Relaxed structures from a DFT study of an O vacancy near the interface of SiO2 on the polar faces of 4H-SiC

They can include metastable forms and reference structures, such as a clean host or a free molecule. Learned potentials proposed many of the starting structures, and made any amorphous part.

A reaction's end (C91H9O62Si120, net moment 1 μB), relaxed in r2SCAN:
282
Lattice="11.0972 0 0 -0.4268 11.089 0 -0.8096 0.6209 25.9901" pbc="T T T"
C 4.04 4.64 0.505
C 3.154 7.633 0.629
C 7.936 1.046 0.733
C 4.896 1.647 0.666
C 0.952 5.304 0.724
C 6.138 6.866 0.699
C 8.25 9.031 0.7
C 10.831 0.116 0.767
C 1.863 2.388 0.764
C 9.992 3.054 0.779
C 7.012 3.893 0.774
C 9.162 6.068 0.814
C 0.164 8.291 0.801
C 5.285 9.824 0.776
C 2.294 10.561 0.761
Si 3.599 2.909 1.247
Si 2.735 5.859 1.167
Si 6.572 2.179 1.346
Si 5.719 5.133 1.291
Si 7.834 7.324 1.349
Si 4.861 8.091 1.33
Si 1.876 8.821 1.344
Si 7.014 10.325 1.269
Si 1.439 0.666 1.381
Si 0.584 3.583 1.381
Si 8.717 4.319 1.388
Si -0.244 6.588 1.431
Si 9.962 9.501 1.373
Si 4.011 11.046 1.363
Si 9.612 1.369 1.491
C 2.738 5.846 3.122
C 6.58 2.153 3.233
C 3.604 2.903 3.168
C 5.716 5.113 3.192
C 7.864 7.32 3.231
C 4.867 8.075 3.214
C 1.892 8.806 3.231
C 7.021 10.314 3.188
C 4.021 11.037 3.24
C 1.456 0.67 3.26
C 9.589 1.39 3.326
C 0.605 3.611 3.259
C 8.723 4.356 3.26
C -0.233 6.573 3.284
C 9.987 9.522 3.255
Si 5.298 3.389 3.841
Si 2.327 4.129 3.821
Si 4.438 6.343 3.819
Si 1.486 7.073 3.848
Si 6.582 8.572 3.833
Si 6.159 0.43 3.858
Si 3.172 1.18 3.856
Si 0.198 1.897 3.917
Si 8.286 2.633 3.887
Si 10.433 4.845 3.888
Si 7.427 5.595 3.851
Si 9.571 7.805 3.884
Si 3.595 9.307 3.863
Si 0.607 10.027 3.877
Si 8.715 10.752 3.894
C 5.309 3.38 5.741
C 2.338 4.126 5.732
C 7.438 5.595 5.742
C 4.45 6.343 5.724
C 1.49 7.073 5.744
C 6.587 8.565 5.732
C 6.166 0.417 5.75
C 3.18 1.173 5.757
C 0.196 1.897 5.792
C 8.293 2.631 5.767
C 10.439 4.849 5.767
C 9.582 7.807 5.766
C 3.604 9.303 5.756
C 0.618 10.029 5.771
C 8.721 10.755 5.775
Si 1.478 0.668 6.401
Si 9.576 1.395 6.384
Si 6.583 2.137 6.375
Si 3.609 2.893 6.384
Si 0.636 3.629 6.38
Si 8.725 4.361 6.371
Si 5.727 5.11 6.358
Si 2.76 5.844 6.379
Si -0.219 6.578 6.369
Si 7.863 7.327 6.36
Si 4.883 8.066 6.367
Si 1.905 8.797 6.386
Si 10.008 9.531 6.396
Si 7.013 10.277 6.392
Si 4.034 11.026 6.387
C 8.736 4.357 8.248
C 5.731 5.109 8.24
C -0.207 6.581 8.245
C 7.869 7.331 8.235
C 1.483 0.67 8.29
C 9.582 1.391 8.257
C 6.586 2.126 8.258
C 3.617 2.885 8.283
C 0.648 3.627 8.258
C 2.764 5.84 8.277
C 4.892 8.062 8.261
C 1.911 8.796 8.276
C 10.016 9.535 8.28
C 7.02 10.279 8.283
C 4.039 11.021 8.283
Si 6.999 3.857 8.837
Si 9.169 6.113 8.828
Si 7.88 0.917 8.914
Si 4.888 1.652 8.936
Si 1.915 2.4 8.925
Si 10.045 3.105 8.852
Si 4.039 4.607 8.916
Si 1.059 5.345 8.911
Si 6.172 6.828 8.883
Si 3.195 7.564 8.912
Si 0.204 8.3 8.901
Si 8.303 9.045 8.902
Si 5.315 9.784 8.917
Si 2.337 10.522 8.914
Si -0.659 11.265 8.909
C 10.063 3.092 10.713
C 6.999 3.845 10.688
C 9.177 6.116 10.677
C 7.891 0.92 10.824
C 1.919 2.407 10.832
C 4.05 4.607 10.823
C 1.064 5.34 10.822
C 6.183 6.823 10.776
C 3.207 7.564 10.816
C 0.206 8.293 10.791
C 8.308 9.042 10.798
C 5.323 9.782 10.819
C 2.34 10.522 10.802
C -0.656 11.272 10.8
C 4.893 1.65 10.864
Si 8.746 4.352 11.108
Si 1.485 0.672 11.413
Si 5.786 5.088 11.388
Si -0.242 6.559 11.404
Si 7.897 7.295 11.39
Si 4.922 8.052 11.448
Si 1.911 8.795 11.417
Si 10.027 9.54 11.4
Si 7.033 10.277 11.441
Si 9.6 1.423 11.455
Si 6.62 2.16 11.451
Si 3.614 2.898 11.502
Si 0.616 3.618 11.462
Si 2.778 5.842 11.456
Si 4.038 10.998 11.474
C 8.759 4.335 12.832
C 1.494 0.671 13.27
C 5.835 5.072 13.268
C -0.262 6.53 13.309
C 7.922 7.265 13.287
C 1.904 8.791 13.291
C 10.037 9.553 13.271
C 7.04 10.276 13.33
C 9.602 1.449 13.434
C 6.639 2.171 13.383
C 0.583 3.62 13.419
C 2.803 5.855 13.363
C 4.953 8.04 13.375
C 4.044 10.978 13.395
C 3.601 2.915 13.467
Si 7.655 5.434 13.805
Si 8.374 2.875 13.888
Si 10.214 4.789 13.862
Si 4.578 6.292 13.917
Si 1.446 7.071 13.907
Si 9.616 7.81 13.855
Si 0.643 10.037 13.888
Si 8.749 10.774 13.933
Si 6.191 0.425 13.971
Si 3.182 1.139 13.966
Si 0.243 1.866 14.002
Si 5.368 3.405 13.961
Si 2.266 4.192 14.049
Si 6.684 8.522 13.959
Si 3.603 9.205 13.989
C 8.736 4.402 15.158
H 1.297 7.154 15.356
O 9.554 7.943 15.487
O 0.705 10.192 15.536
O 6.086 0.439 15.59
O 2.975 1.017 15.598
O 5.546 3.612 15.593
O 4.82 6.149 15.551
O 7.006 8.565 15.594
O 3.468 8.883 15.593
O 8.754 10.52 15.567
O 0.439 1.641 15.664
O 2.012 4.489 15.665
Si 8.502 9.008 16.132
Si 1.549 0.53 16.226
H 8.715 4.441 16.244
Si 5.216 4.897 16.52
H 10.392 1.726 17.144
Si 2.438 5.135 17.099
O 2.539 6.753 17.101
Si 3.292 8.195 17.052
Si 6.225 0.763 17.155
O 7.449 1.802 17.344
O 3.908 4.537 17.402
O 4.879 1.48 17.727
O 6.297 5.263 17.659
O 4.756 8.085 17.724
O 8.773 8.969 17.697
O 1.227 11.48 17.83
O 6.088 10.43 17.895
O 10.004 1.517 18.005
O 2.451 9.207 17.965
O 1.521 4.614 18.326
Si 8.598 2.164 18.423
O 8.734 3.788 18.545
O 8.969 6.512 18.747
Si 5.633 9.068 18.657
Si 1.573 10.223 18.861
Si 8.459 8.038 18.974
Si 4.543 2.217 19.138
O 6.862 8.158 19.178
O 2.988 2.631 19.294
Si 5.882 5.027 19.252
O 5.495 3.47 19.43
Si 8.698 5.097 19.507
Si 1.879 3.738 19.66
H 4.824 5.925 19.703
O 8.138 1.468 19.815
O 4.785 9.518 19.945
O 7.217 5.242 20.143
O 0.519 3.035 20.194
O 9.214 8.664 20.24
H -0.254 10.643 20.2
O 2.455 10.643 20.198
O 4.938 1.131 20.257
O 9.777 4.88 20.683
Si 4.024 10.741 20.659
O 2.41 4.705 20.879
Si 9.935 9.859 21.048
Si -0.524 3.614 21.307
Si 8.524 1.244 21.364
O 8.832 10.906 21.61
O 9.536 2.462 21.736
O 1.013 6.749 21.771
Si 1.625 5.294 22.179
O -0.298 9.095 22.192
O 4.508 10.664 22.206
O 7.166 1.203 22.252
O 0.402 4.242 22.504
Si 0.156 7.674 22.792
Si 5.548 11.56 23.085
O 9.935 6.808 23.213
O 2.514 5.546 23.509
O 5.104 1.504 23.923
O 8.815 4.458 24.093
O 1.12 7.93 24.075
O 4.073 3.706 24.223
O 9.73 2.024 24.318
O 5.058 5.996 24.313
O 3.918 8.196 24.271
O 6.657 8.248 24.282
O 2.371 10.137 24.336
O 6.179 10.664 24.256
O -0.029 11.231 24.333
O 2.534 1.625 24.399
O 8.709 10.353 24.37
Si 9.567 5.876 24.474
Si 3.654 5.188 24.607
Si 3.993 2.225 24.79
Si 5.3 7.518 24.823
Si 2.426 8.58 24.773
Si 7.297 9.672 24.834
Si 1.465 11.326 24.911
Si 9.61 11.624 24.897
Si 8.77 3.123 25.043
O 7.411 2.152 25.324
O -0.114 5.665 25.284
O 8.522 6.758 25.356
H 0.978 3.02 25.659
H 6.235 4.5 25.67
H -0.662 8.867 25.696
H 4.446 10.46 25.673

A reaction's end (C91H9O62Si120, net moment 1 μB), relaxed in HSE06:
282
Lattice="11.0972 0 0 -0.4268 11.089 0 -0.8096 0.6209 25.9901" pbc="T T T"
C 4.078 4.638 0.504
C 4.965 1.637 0.646
C 3.185 7.632 0.625
C 7.987 1.062 0.732
C 0.991 5.313 0.723
C 6.173 6.87 0.706
C 8.293 9.041 0.705
C 10.87 0.124 0.776
C 1.907 2.388 0.765
C 10.035 3.065 0.797
C 7.051 3.901 0.784
C 9.206 6.081 0.801
C 0.202 8.3 0.81
C 5.325 9.824 0.787
C 2.339 10.572 0.769
Si 3.65 2.9 1.231
Si 2.771 5.859 1.173
Si 5.753 5.136 1.296
Si 7.872 7.33 1.35
Si 4.893 8.093 1.334
Si 1.914 8.828 1.347
Si 7.053 10.338 1.273
Si 1.478 0.67 1.39
Si 6.619 2.185 1.357
Si 0.628 3.59 1.388
Si 8.757 4.332 1.391
Si -0.207 6.594 1.441
Si 10 9.509 1.383
Si 4.056 11.052 1.367
Si 9.653 1.377 1.502
C 2.764 5.848 3.125
C 6.609 2.157 3.241
C 3.635 2.901 3.161
C 5.739 5.117 3.196
C 7.888 7.325 3.233
C 4.889 8.077 3.218
C 1.919 8.811 3.235
C 7.048 10.32 3.192
C 4.049 11.042 3.245
C 1.482 0.674 3.267
C 9.615 1.395 3.336
C 0.634 3.616 3.266
C 8.749 4.365 3.264
C -0.208 6.577 3.293
C 10.012 9.527 3.263
Si 5.322 3.392 3.844
Si 2.356 4.13 3.821
Si 4.46 6.346 3.824
Si 6.603 8.577 3.834
Si 6.184 0.434 3.864
Si 3.198 1.184 3.859
Si 0.223 1.901 3.923
Si 8.311 2.64 3.891
Si 10.458 4.849 3.893
Si 7.449 5.6 3.853
Si 1.51 7.077 3.852
Si 9.593 7.809 3.889
Si 3.619 9.312 3.867
Si 0.631 10.031 3.883
Si 8.738 10.756 3.9
C 5.318 3.382 5.744
C 2.351 4.127 5.733
C 7.447 5.598 5.744
C 4.459 6.346 5.727
C 1.501 7.075 5.747
C 6.596 8.568 5.733
C 6.176 0.419 5.755
C 3.191 1.175 5.761
C 0.208 1.899 5.796
C 8.303 2.634 5.771
C 10.45 4.851 5.771
C 9.59 7.809 5.77
C 3.614 9.307 5.76
C 0.628 10.031 5.776
C 8.73 10.756 5.78
Si 1.488 0.67 6.405
Si 9.584 1.397 6.385
Si 6.59 2.139 6.377
Si 3.619 2.894 6.388
Si 0.647 3.63 6.381
Si 8.733 4.363 6.372
Si 5.734 5.113 6.36
Si 2.769 5.845 6.383
Si -0.21 6.58 6.37
Si 7.869 7.329 6.36
Si 4.89 8.069 6.37
Si 1.913 8.8 6.39
Si 10.016 9.533 6.399
Si 7.019 10.279 6.395
Si 4.042 11.028 6.392
C 8.73 4.357 8.248
C 5.724 5.112 8.243
C -0.211 6.581 8.245
C 7.86 7.332 8.235
C 1.48 0.67 8.294
C 9.577 1.391 8.256
C 6.579 2.126 8.259
C 3.613 2.884 8.288
C 0.646 3.627 8.258
C 2.76 5.841 8.281
C 4.885 8.065 8.265
C 1.908 8.797 8.28
C 10.011 9.535 8.282
C 7.012 10.28 8.286
C 4.033 11.021 8.289
Si 10.04 3.105 8.847
Si 6.989 3.857 8.835
Si 9.161 6.115 8.822
Si 7.873 0.918 8.915
Si 4.88 1.651 8.944
Si 1.909 2.399 8.929
Si 4.032 4.606 8.921
Si 1.052 5.344 8.911
Si 6.16 6.831 8.888
Si 3.187 7.565 8.917
Si 0.198 8.3 8.901
Si 8.294 9.046 8.9
Si 5.305 9.784 8.924
Si 2.331 10.522 8.92
Si -0.665 11.266 8.908
C 10.046 3.091 10.707
C 6.974 3.844 10.684
C 9.155 6.117 10.668
C 7.87 0.921 10.823
C 1.901 2.403 10.836
C 4.029 4.601 10.828
C 1.045 5.336 10.82
C 6.154 6.827 10.784
C 3.183 7.563 10.822
C 0.188 8.291 10.79
C 8.286 9.042 10.791
C 5.297 9.782 10.828
C 2.319 10.52 10.81
C -0.674 11.272 10.798
C 4.871 1.645 10.875
Si 8.725 4.351 11.089
Si 1.463 0.67 11.418
Si 5.762 5.088 11.389
Si -0.265 6.555 11.393
Si 7.872 7.295 11.38
Si 1.889 8.794 11.425
Si 10.004 9.538 11.387
Si 7.009 10.277 11.434
Si 9.579 1.423 11.451
Si 6.597 2.161 11.452
Si 3.591 2.892 11.514
Si 0.595 3.615 11.461
Si 2.756 5.837 11.455
Si 4.887 8.057 11.467
Si 4.009 10.994 11.494
C 8.727 4.331 12.812
C 1.459 0.665 13.278
C 5.803 5.073 13.268
C -0.297 6.522 13.291
C 7.884 7.261 13.271
C 1.865 8.787 13.302
C 9.999 9.549 13.252
C 7.001 10.275 13.319
C 9.569 1.447 13.423
C 6.607 2.171 13.384
C 0.549 3.614 13.416
C 2.771 5.85 13.358
C 4.897 8.049 13.412
C 3.999 10.974 13.424
C 3.564 2.907 13.486
Si 10.18 4.784 13.842
Si 7.625 5.429 13.786
Si 9.579 7.804 13.828
Si 8.342 2.875 13.87
Si 4.541 6.289 13.923
Si 1.406 7.061 13.896
Si 6.644 8.519 13.944
Si 0.595 10.031 13.886
Si 8.711 10.77 13.911
Si 6.154 0.423 13.971
Si 3.133 1.129 14.004
Si 0.207 1.858 14.004
Si 5.335 3.407 13.966
Si 2.229 4.191 14.047
Si 3.535 9.209 14.063
C 8.706 4.402 15.128
H 1.247 7.128 15.344
O 9.516 7.933 15.455
O 0.62 10.173 15.533
O 8.713 10.508 15.538
O 6.053 0.438 15.589
O 2.892 0.979 15.637
O 5.503 3.622 15.595
O 4.782 6.152 15.551
O 6.965 8.554 15.572
O 0.389 1.621 15.667
O 1.961 4.496 15.657
O 3.292 8.952 15.689
Si 8.461 8.996 16.087
H 8.688 4.444 16.213
Si 1.461 0.487 16.262
Si 5.162 4.904 16.52
H 10.361 1.773 17.058
Si 2.377 5.148 17.089
O 2.444 6.759 17.094
Si 6.194 0.76 17.151
Si 3.05 8.264 17.162
O 7.411 1.802 17.324
O 3.848 4.559 17.393
O 8.722 8.948 17.646
O 4.853 1.462 17.74
O 6.231 5.264 17.67
O 4.527 8.213 17.822
O 9.983 1.566 17.921
O 6.05 10.431 17.889
O 1.063 11.38 17.874
O 2.017 9.054 18.146
O 1.473 4.625 18.321
Si 8.578 2.173 18.375
O 8.681 3.792 18.523
O 8.879 6.484 18.729
Si 5.565 9.101 18.677
Si 8.416 8.026 18.924
Si 4.473 2.209 19.129
O 6.815 8.178 19.143
Si 1.306 10.229 19.057
O 2.906 2.589 19.209
Si 5.815 5.022 19.259
O 5.395 3.477 19.432
Si 8.633 5.078 19.506
Si 1.837 3.715 19.624
H 4.776 5.94 19.717
O 8.167 1.454 19.764
O 4.787 9.571 19.993
O 0.462 3.047 20.148
O 7.154 5.209 20.147
O 9.311 8.653 20.094
O 2.4 10.601 20.244
O 4.829 1.158 20.29
Si -0.721 9.763 20.611
O 9.713 4.86 20.682
Si 3.972 10.755 20.698
O 2.43 4.608 20.868
O 9.439 11.016 21.122
Si 8.745 1.112 21.226
Si -0.553 3.608 21.29
O 9.536 2.44 21.733
O 1.09 6.669 21.738
H 1.484 1.201 21.915
O -0.06 9.041 21.929
O 7.43 0.805 22.161
Si 1.663 5.215 22.168
O 4.519 10.681 22.224
O 0.399 4.213 22.475
Si 0.259 7.666 22.704
Si 5.665 11.508 23.036
O 10.018 6.862 23.206
O 2.546 5.455 23.502
O 5.283 1.585 23.795
O 1.197 7.938 24.001
O 8.878 4.497 24.119
O 4.181 3.706 24.242
O 9.785 2.055 24.339
O 5.084 6.012 24.312
O 3.964 8.212 24.278
O 6.701 8.256 24.298
O 8.734 10.399 24.349
O 6.183 10.657 24.297
O 2.679 1.591 24.377
O 2.404 10.135 24.35
O 0.025 11.275 24.355
Si 9.633 5.924 24.468
Si 3.702 5.171 24.607
Si 4.141 2.202 24.741
Si 5.338 7.529 24.829
Si 2.466 8.58 24.765
Si 7.339 9.686 24.842
Si 1.528 11.343 24.919
Si 9.654 11.65 24.905
Si 8.825 3.152 25.06
O 7.472 2.169 25.347
O -0.065 5.701 25.297
O 8.59 6.794 25.361
H 1.012 3.014 25.661
H 6.268 4.506 25.68
H -0.63 8.875 25.706
H 4.484 10.456 25.685

A reaction's end (C91H9O62Si120, net moment 1 μB), relaxed in HSE06:
282
Lattice="11.0972 0 0 -0.4268 11.089 0 -0.8096 0.6209 25.9901" pbc="T T T"
C 4.045 4.634 0.517
C 3.158 7.625 0.649
C 4.913 1.637 0.673
C 0.957 5.295 0.741
C 6.141 6.861 0.719
C 8.258 9.031 0.71
C 10.838 0.115 0.789
C 7.948 1.042 0.75
C 1.873 2.38 0.781
C 10 3.048 0.808
C 7.019 3.888 0.791
C 9.172 6.065 0.82
C 0.171 8.288 0.82
C 5.294 9.818 0.793
C 2.304 10.557 0.78
Si 2.74 5.851 1.186
Si 3.611 2.9 1.255
Si 5.723 5.127 1.306
Si 4.865 8.086 1.347
Si 7.022 10.325 1.287
Si 1.449 0.661 1.4
Si 6.582 2.174 1.366
Si 0.594 3.576 1.405
Si 8.724 4.317 1.405
Si -0.238 6.582 1.449
Si 7.841 7.32 1.358
Si 1.883 8.817 1.362
Si 9.968 9.498 1.389
Si 4.021 11.041 1.377
Si 9.619 1.363 1.518
C 2.743 5.841 3.134
C 6.586 2.15 3.248
C 3.611 2.899 3.176
C 5.719 5.11 3.204
C 7.869 7.318 3.239
C 4.871 8.072 3.227
C 1.897 8.804 3.245
C 7.027 10.311 3.201
C 1.461 0.667 3.275
C 9.594 1.386 3.348
C 0.611 3.606 3.278
C 8.727 4.355 3.274
C -0.228 6.57 3.299
C 9.991 9.519 3.268
C 4.028 11.034 3.252
Si 2.334 4.125 3.832
Si 4.441 6.34 3.83
Si 6.586 8.57 3.842
Si 6.164 0.427 3.869
Si 3.178 1.178 3.866
Si 0.204 1.894 3.932
Si 8.29 2.632 3.899
Si 5.302 3.386 3.851
Si 10.438 4.842 3.9
Si 7.43 5.594 3.86
Si 1.491 7.07 3.859
Si 9.575 7.802 3.894
Si 3.6 9.306 3.874
Si 0.611 10.024 3.889
Si 8.719 10.748 3.908
C 5.311 3.38 5.747
C 2.341 4.125 5.738
C 7.44 5.595 5.748
C 4.451 6.342 5.73
C 6.588 8.565 5.737
C 6.168 0.416 5.757
C 3.182 1.172 5.764
C 0.199 1.896 5.801
C 8.294 2.631 5.775
C 10.441 4.848 5.774
C 1.492 7.072 5.75
C 9.583 7.806 5.773
C 3.605 9.303 5.763
C 0.619 10.028 5.779
C 8.722 10.753 5.784
Si 1.481 0.667 6.406
Si 9.577 1.394 6.388
Si 6.584 2.136 6.379
Si 3.611 2.892 6.389
Si 0.639 3.628 6.383
Si 8.726 4.361 6.374
Si 5.728 5.11 6.36
Si 2.761 5.843 6.384
Si -0.217 6.577 6.372
Si 7.863 7.327 6.362
Si 4.884 8.066 6.371
Si 1.906 8.797 6.391
Si 10.009 9.53 6.401
Si 7.014 10.276 6.397
Si 4.036 11.025 6.392
C 8.734 4.358 8.248
C 5.729 5.112 8.24
C -0.208 6.583 8.244
C 7.866 7.334 8.234
C 1.483 0.671 8.291
C 9.58 1.391 8.256
C 6.584 2.127 8.258
C 3.617 2.887 8.283
C 0.648 3.629 8.257
C 2.763 5.842 8.277
C 4.89 8.065 8.262
C 1.911 8.798 8.277
C 10.014 9.536 8.281
C 7.018 10.281 8.284
C 4.038 11.022 8.284
Si 10.044 3.106 8.846
Si 6.996 3.858 8.832
Si 9.167 6.117 8.821
Si 7.878 0.919 8.913
Si 4.886 1.653 8.936
Si 1.914 2.402 8.922
Si 4.038 4.609 8.914
Si 1.057 5.347 8.909
Si 6.169 6.831 8.883
Si 3.193 7.566 8.912
Si 0.202 8.301 8.898
Si 8.3 9.047 8.901
Si 5.313 9.785 8.917
Si 2.336 10.524 8.912
Si -0.66 11.267 8.906
C 10.061 3.094 10.703
C 6.992 3.848 10.679
C 9.172 6.122 10.667
C 7.886 0.924 10.819
C 1.916 2.412 10.823
C 4.046 4.611 10.816
C 1.06 5.344 10.814
C 6.177 6.829 10.774
C 3.202 7.568 10.812
C 0.202 8.296 10.785
C 8.303 9.046 10.792
C 5.318 9.785 10.816
C 2.336 10.526 10.797
C -0.661 11.276 10.793
C 4.888 1.653 10.86
Si 8.741 4.356 11.085
Si 1.48 0.677 11.4
Si 9.595 1.427 11.447
Si 6.614 2.165 11.443
Si 5.781 5.093 11.379
Si 2.774 5.845 11.446
Si -0.248 6.562 11.392
Si 7.892 7.299 11.38
Si 4.914 8.058 11.449
Si 1.906 8.8 11.409
Si 10.022 9.543 11.389
Si 7.028 10.282 11.432
Si 3.609 2.903 11.492
Si 0.612 3.623 11.451
Si 4.033 11.001 11.469
C 8.752 4.34 12.807
C 1.487 0.679 13.253
C 5.831 5.081 13.255
C 2.797 5.86 13.348
C -0.272 6.532 13.291
C 7.915 7.269 13.273
C 1.893 8.797 13.279
C 10.03 9.559 13.255
C 7.032 10.282 13.319
C 9.594 1.454 13.419
C 6.633 2.179 13.37
C 3.594 2.924 13.449
C 0.575 3.627 13.401
C 4.939 8.051 13.379
C 4.035 10.982 13.387
Si 10.205 4.793 13.837
Si 7.651 5.436 13.782
Si 9.609 7.815 13.837
Si 3.175 1.148 13.945
Si 8.368 2.883 13.864
Si 5.362 3.415 13.946
Si 4.57 6.297 13.906
Si 1.436 7.074 13.887
Si 6.679 8.527 13.946
Si 0.634 10.046 13.871
Si 8.742 10.777 13.917
Si 6.183 0.433 13.958
Si 0.236 1.873 13.983
Si 2.258 4.197 14.03
Si 3.582 9.213 13.997
C 8.731 4.407 15.123
H 1.279 7.151 15.335
O 4.811 6.157 15.534
O 9.55 7.947 15.466
O 0.694 10.213 15.514
O 8.749 10.518 15.545
O 6.077 0.458 15.575
O 2.969 1.034 15.572
O 0.437 1.655 15.641
O 5.531 3.627 15.575
O 2.002 4.487 15.645
O 7.005 8.567 15.575
O 3.399 8.916 15.605
Si 8.499 9.009 16.11
Si 1.546 0.548 16.199
H 8.713 4.446 16.208
Si 5.199 4.909 16.503
Si 6.22 0.774 17.139
H 10.398 1.755 17.116
Si 2.42 5.138 17.077
O 2.496 6.751 17.065
Si 3.18 8.225 17.061
O 7.454 1.795 17.326
O 3.893 4.556 17.384
O 6.278 5.273 17.642
O 4.886 1.498 17.724
O 4.636 8.151 17.744
O 8.76 8.966 17.676
O 1.244 11.503 17.796
O 6.06 10.436 17.868
O 10.011 1.548 17.974
O 2.244 9.139 17.988
O 1.516 4.614 18.31
Si 8.604 2.179 18.393
O 8.727 3.803 18.499
Si 5.592 9.087 18.635
O 8.95 6.511 18.698
Si 8.414 8.025 18.933
Si 1.527 10.285 18.869
Si 4.542 2.236 19.129
O 6.81 8.133 19.091
Si 5.878 5.044 19.236
O 2.986 2.638 19.277
O 5.48 3.495 19.422
H 0.252 9.832 19.405
Si 8.697 5.101 19.468
Si 1.879 3.743 19.643
H 4.83 5.949 19.698
O 8.146 1.513 19.796
O 4.819 9.554 19.96
O 7.221 5.247 20.116
O 0.522 3.044 20.18
O 9.133 8.64 20.219
O 2.477 10.659 20.156
O 4.938 1.161 20.256
O 9.785 4.89 20.634
Si 4.028 10.769 20.649
O 2.42 4.706 20.861
Si 8.587 1.251 21.319
Si -0.52 3.634 21.282
O 9.072 11.007 21.438
Si 9.212 9.402 21.641
O 9.525 2.51 21.737
O 1.047 6.747 21.782
O 7.244 1.091 22.224
Si 1.647 5.284 22.168
O -0.395 9.012 22.211
O 4.497 10.695 22.2
O 0.41 4.25 22.477
Si 0.169 7.63 22.814
Si 5.575 11.552 23.069
O 9.968 6.732 23.232
O 2.53 5.514 23.506
O 5.164 1.536 23.898
O 8.803 4.445 24.138
O 1.132 7.912 24.087
O 4.09 3.699 24.245
O 9.742 2.028 24.342
O 5.061 5.991 24.333
O 3.92 8.186 24.295
O 6.66 8.239 24.317
O 6.168 10.647 24.254
O 2.58 1.596 24.405
O 2.367 10.119 24.357
O 8.704 10.377 24.376
O -0.019 11.239 24.365
Si 9.577 5.846 24.51
Si 3.661 5.177 24.618
Si 4.033 2.211 24.789
Si 5.3 7.511 24.846
Si 2.429 8.567 24.794
Si 7.295 9.673 24.843
Si 1.479 11.32 24.93
Si 9.622 11.634 24.923
Si 8.778 3.11 25.079
O -0.109 5.645 25.324
O 7.432 2.132 25.364
O 8.549 6.754 25.379
H 0.984 3.01 25.677
H 6.241 4.496 25.688
H -0.654 8.865 25.716
H 4.457 10.452 25.69
